Computed values

crystal  space group  case  functional  remark  theoretical smallest direct gap [eV]
monoclinic YAlTaNbO₈  P2  -1% uniaxial strain along [010]  PBEsol  -  3.538
monoclinic In₃Ga₂AlN₆  Cm  -  HSE06@PBE  -  1.538
trigonal BaCa₂Sb₂  P-3m1  -  GLLB-SC  -  2.714
hexagonal Lu₂GaScO₆  P-6m2  +4.5% shear strain between [11-20] and [1-100]  PBE  -  2.970
triclinic Li₃AlAs₂Mo₂O₁₄  P-1  -2.4% uniaxial strain along [001]  PBE0@PBE  -  5.458
rhombohedral InScO₃  R32  -  HSE06  -  4.747
Hf₂TiS₃Se₃  -  2D sheet, +1% biaxial strain in its plane  WC  -  0.731
trigonal GaAlAsSb  P3m1  +0.8% uniaxial strain along [0001]  PBE  doubtful: the gap is so narrow that the bands may be crossed or inverted  0.117
cubic CsCaBr₃  -  at 1.5 GPa  TPSS  -  5.187
In3GaN4  P-43m  -  PBE0  -  1.686
cubic Mg₄GeSiO₈  F-43m  on the lattice of Mg4SnSiO8  SCAN  -  4.149
orthorhombic Pb₂BiTaO₆  Pmm2  -  HSE06  -  2.448